Pb6Sn2TeS3Se4 in Cm was studied in DFT (LDA) (remark: doubtful: it includes the strain energy of another functional's geometry), where its energy of mixing from Pb3SnS2Se2 and Pb3SnTe2Se2 in the R-3m structure equals 17.26 meV/atom.